Calculated properties

Task: estimate the r2SCAN molecular dynamics result for one impact of a neutral 25 eV Ar atom on chlorinated monoclinic HfO2(-111), with 2.3 terminal Cl and 6.9 bridging Cl per nm² (incident along the normal, on a line that passes 0.48 Å from Cl 1.1 Å above the top and 1.72 Å from Hf 0.6 Å below the top, slab at 0 K, at the moment of the greatest force on the projectile) (remark: one trajectory, not a mean).
Answer: force on the incident particle 30.0 eV/Å, distance between the projectile and the nearest Cl atom 1.65 Å, projectile depth below the topmost host atom (negative if above) -2.46 Å and E_kin of the projectile 9.22 eV

Q: What does r2SCAN molecular dynamics give for one impact of a neutral 25 eV He atom on pristine tungsten (100) surface (incident along the normal, on a line that passes 0.19 Å from W 1.5 Å below the top and 0.21 Å from W 4.7 Å below the top, slab at 0 K, at the moment of the greatest force on the projectile) (remark: one trajectory, not a mean)?
A: The force on the incident particle is 98.5 eV/Å, the distance between the projectile and the nearest W atom is 1.01 Å, the projectile depth below the topmost host atom (negative if above) is 0.53 Å and the E_kin of the projectile is 1.43 eV.

Task: estimate the r2SCAN molecular dynamics result for one impact of a neutral 56 eV Ar atom on graphite(0001) surface (incident along the normal, aimed at a point 0.1 Å from the middle of the widest gap between the top atoms, on a line that passes 1.32 Å from C at the top and 1.36 Å from C at the top, slab at 0 K, at the moment of the greatest force on the projectile) (remark: one trajectory, not a mean).
Answer: force on the incident particle 37.2 eV/Å, distance between the projectile and the nearest C atom 1.75 Å and projectile depth below the topmost host atom (negative if above) -0.98 Å

Q: What does r2SCAN molecular dynamics give for one impact of a neutral 15 eV Ar atom on F-Si(100)(2×1) with one Si-F bond on each dimer atom (incident along the normal, aimed at a point 0.1 Å from the highest atom, which is F, on a line that passes 0.11 Å from F 1.5 Å above the top and 0.60 Å from Si at the top, slab at 0 K, at the moment of the greatest force on the projectile) (remark: one trajectory, not a mean)?
A: The force on the incident particle is 21.0 eV/Å, the distance between the projectile and the nearest F atom is 1.66 Å and the projectile depth below the topmost host atom (negative if above) is -2.96 Å.

Task: estimate the r2SCAN molecular dynamics result for one impact of a neutral 5 eV F atom on pristine molybdenum (110) surface (snapshot at peak force on a projectile launched straight down at a 0 K slab, toward a spot 0.1 Å from the highest Mo atom, on a line 0.10 Å from a top Mo and 1.47 Å from another Mo 2.1 Å below the top) (remark: one trajectory, not a mean).
Answer: force on the incident particle 48.4 eV/Å, distance between the projectile and the nearest Mo atom 1.37 Å and projectile depth below the topmost host atom (negative if above) -1.37 Å

Q: What does r2SCAN molecular dynamics give for one impact of a neutral 4 eV Xe atom on pristine platinum (111) surface (at peak projectile force in an impact at 45° to the surface normal on a slab at 0 K, incoming line at perpendicular distances of 1.53 and 1.54 Å from two uppermost Pt atoms) (remark: one trajectory, not a mean)?
A: The force on the incident particle is 6.0 eV/Å, the distance between the projectile and the nearest Pt atom is 2.32 Å, the projectile depth below the topmost host atom (negative if above) is -2.07 Å and the E_kin of the projectile is 2.12 eV.